Ga2TaTe5 (P21/m, No. 11) by r2SCAN+rVV10 → density 6.52 g/cm^3, E_compound − E_competing phases 53 meV/atom, E_coh per atom 3.71 eV/atom, DOS at the Fermi level 0.29 per eV per atom
NiO4Sc2 (P-1, No. 2) by r2SCAN+U → density 4.58 g/cm^3
Au2TcTl5 (P21/m, No. 11) by r²SCAN → density 12.21 g/cm^3, E_compound − E_competing phases 59 meV/atom, E_coh per atom 2.92 eV/atom, DOS at the Fermi level 0.48 per eV per atom
Mn3FeGe3 (P-1) by r²SCAN → density 7.28 g/cm^3, E_compound − E_competing phases 113 meV/atom, E_coh per atom 3.76 eV/atom, DOS at the Fermi level 0.50 per eV per atom
YNi2F7 (P212121) by r2SCAN+U → density 4.57 g/cm^3, E_compound − E_competing phases 57 meV/atom
GaHfO5Sc (P21/m, No. 11) by r²SCAN → density 6.36 g/cm^3, E_compound − E_competing phases 30 meV/atom, E_coh per atom 6.68 eV/atom
Ge5Lu3Sc3SiV6 (Imm2, No. 44) by r²SCAN → density 6.80 g/cm^3, E_compound − E_competing phases 34 meV/atom, E_coh per atom 4.97 eV/atom, DOS at the Fermi level 0.40 per eV per atom
BGeO5P (P1, No. 1) by r2SCAN+rVV10 → density 3.57 g/cm^3, E_compound − E_competing phases 68 meV/atom, E_coh per atom 5.70 eV/atom
MgO15V6 (Cm, No. 8) by r²SCAN → density 3.55 g/cm^3, E_compound − E_competing phases 52 meV/atom, E_coh per atom 5.84 eV/atom, DOS at the Fermi level 0.13 per eV per atom
Cu2InNi (Pnma, No. 62) by r²SCAN → density 9.01 g/cm^3, E_compound − E_competing phases 51 meV/atom, E_coh per atom 3.77 eV/atom, DOS at the Fermi level 0.41 per eV per atom
O4SSi (P1, No. 1) by r2SCAN+rVV10 → density 2.56 g/cm^3, E_compound − E_competing phases 32 meV/atom, E_coh per atom 5.25 eV/atom
cadmium(II) oxide (CdO) (P63/mmc, No. 194) by r²SCAN → density 6.96 g/cm^3, E_coh per atom 3.16 eV/atom; vs observed: CdO (Fm-3m): cohesive energy 148 kcal/mol, or 3.209 eV per atom; CdO (cubic, Fm-3m): density 8.15 g/cm³ (298 K)
anti-Ruddlesden-Popper Ba4OSb2 by r²SCAN → density 5.26 g/cm^3, E_compound − E_competing phases -56 meV/atom, E_coh per atom 4.08 eV/atom
C3Mo4 (Pmn21, No. 31), spin-unpolarized by r²SCAN → density 8.83 g/cm^3, E_coh per atom 6.56 eV/atom, DOS at the Fermi level 0.39 per eV per atom
LaMo2N6Y (P1, No. 1) by r²SCAN → density 4.99 g/cm^3, E_compound − E_competing phases 52 meV/atom, E_coh per atom 5.86 eV/atom
PbSn3Te4 (Pm-3m, No. 221) by r2SCAN+rVV10 → density 6.88 g/cm^3, E_compound − E_competing phases 5 meV/atom, E_coh per atom 3.27 eV/atom